| formula | symmetry | case | functional | remark | result |
|---|---|---|---|---|---|
| zinc-blende SiGe | F-43m, No. 216 | complex of a fluorine interstitial defect and an oxygen interstitial defect (F_i–O_i), ordered alloy, charge state +1, Cs symmetry | DFT (r2SCAN) | - | bond length r(O–Si) at the defect centre (64-site cell, one-point Brillouin-zone sampling) 1.608 Å; bond length r(F–Si) at the defect centre (64-site cell, one-point Brillouin-zone sampling) 1.667 Å; net μ_spin 0 Bohr magnetons |
| α-cristobalite SiO2(101) slab with single (Q3) silanols at a coverage of 4.9 nm⁻² | - | surface O atom (bonded to Si, and to Mn of the adsorbate; accepting an H bond from O; 0.4 Å below the adsorbate-free surface's top heavy atom) beside the adsorbed product of the step O-H* + Mn(EtCp)2 → O-Mn(EtCp)* + EtCpH, areal coverage of 0.61 per square nanometer | r²SCAN+rVV10 | the product may have lower forms | oxygen–silicon bond length 1.59 Å; bond length between surface O and adsorbate Mn 1.93 Å; accepted H-bond length (H···acceptor, O donor) 2.10 Å |